At the transition-state theory on rev-vdW-DF2//r2SCAN+rVV10 level, the reaction HfCl4 → HfCl3* + Cl* at a full inhibitor layer of methanethiol (bound by MeSH + OH* → CH3S* + H2O; 3.3 per nm²), less one molecule per cell, on amorphous HfO2 with 6.7 OH per nm² (1.19 nm² cell, gas at 10 Pa) (remark: not checked against measurements; one patch of a glass that a learned potential made; the product can fall back, so it assumes a further step that takes 1 s; with estimated vibrations) shows a log10 of the net rate per site in s⁻¹, ignoring competing reactions (150 °C) of -3.0, a log10 of the net rate per site in s⁻¹, ignoring competing reactions (250 °C) of -3.9 and a log10 of the net rate per site in s⁻¹, ignoring competing reactions (350 °C) of -5.4.

At the r2SCAN+rVV10 level, the reaction AlH3(NMe3) → AlH2(NMe3)* + H* (AlH3(NMe3) = trihydrido(trimethylamine)aluminium) at a full inhibitor layer of butanethiol (bound by BuSH → C4H9S* + ½ H2; 5.7 per nm²) on bare ruthenium(0001) (1.57 nm² of surface per supercell) (remark: not checked against measurements; from a constrained structure, not a true saddle; other bonds change too; the inhibitors move aside, over an unknown barrier; the top may be a constrained point on the way into the layer) shows a transition-state energy (relative to the separated reactants) of 1.88 eV and a shift of the transition-state energy by the inhibitor (inhibited less uninhibited surface, each at its best site) of 6.46 eV.

At the rev-vdW-DF2//r2SCAN+rVV10 level, the reaction Mo(cht)(CO)3 → C10H7MoO3* + H* (by C-H scission, on the surface's metal atoms; Mo(cht)(CO)3 = tricarbonyl(cycloheptatriene)molybdenum) at a full inhibitor layer of trimethoxy(propyl)silane (bound by Si(nPr)(OMe)3 → SiC5H13O2* + CH3O*; 1.7 per nm²), less one molecule per cell, on TiN(100) (clean surface) (1.78 nm² of surface per supercell) (remark: not checked against measurements; its electronic state is in doubt) shows a reaction energy (from the separated reactants to the adsorbed products) of -0.81 eV.

According to optB88-vdW//r2SCAN+rVV10, the reaction Si(OH)(OtBu)3 → Si(OtBu)3* + OH* (Si(OH)(OtBu)3 = tris(tert-butoxy)(hydroxy)silane) at a full inhibitor layer of aniline (bound by aniline → C6H6N* + ½ H2; 2.7 per nm²), less one molecule per cell, on bare tungsten(110) (1.48 nm² of surface per supercell) (remark: not checked against measurements) has a reaction energy (from the separated reactants to the adsorbed products) of -0.09 eV.

At the transition-state theory on ωB97M-V//r2SCAN+rVV10 level, the reaction O-H* + HfCp2Cl2 → O-Hf(C5H5)Cl2* + CpH (HfCp2Cl2 = dichlorobis(cyclopentadienyl)hafnium) on hydroxylated m-ZrO2(-111) with 4.5 × 10¹⁴ bridging OH/cm² (surface cell area 1.33 nm², p = 10 Pa) (remark: r2SCAN+rVV10 missed its lab check on sticking probabilities; a higher saddle may lie on the way; a lower path may exist; includes a rearrangement of the surface; other bonds change too) shows a log10 of the net rate per site in s⁻¹, ignoring competing reactions (150 °C) of -1.4, a log10 of the net rate per site in s⁻¹, ignoring competing reactions (250 °C) of 1.5, a log10 of the net rate per site in s⁻¹, ignoring competing reactions (350 °C) of 2.6 and a log10 of the net rate per site in s⁻¹, ignoring competing reactions (450 °C) of 2.3.

According to transition-state theory on r2SCAN+rVV10, bis(ethylcyclopentadienyl)ruthenium adsorbed on a full inhibitor layer of phenol (bound by phenol + OH* → C6H5O* + H2O; 4.1 per nm²) on non-crystalline SiO2 with 4.1 surface OH groups per square nanometer (1.45 nm² of surface per supercell) (remark: not checked against measurements; one patch of a glass that a learned potential made; the slab has a lower form; with estimated vibrations) has a Arrhenius activation energy of molecular desorption (250 °C) of 0.80 eV, a log10 of the prefactor of molecular desorption in s⁻¹ (250 °C) of 18.2, a log10 of the rate constant of molecular desorption in s⁻¹ (150 °C) of 8.7, a log10 of the rate constant of molecular desorption in s⁻¹ (250 °C) of 10.5 and a log10 of the rate constant of molecular desorption in s⁻¹ (350 °C) of 11.7.

At the transition-state theory on r2SCAN+rVV10 level, bis(ethylcyclopentadienyl)ruthenium adsorbed on a full inhibitor layer of isopropanol (bound by iPrOH → C3H7O* + ½ H2; 3.4 per nm²) on bare copper(111) (1.48 nm² of surface per supercell) (remark: not checked against measurements; with estimated vibrations) shows a log10 of the rate constant of molecular desorption in s⁻¹ (150 °C) of 12.2.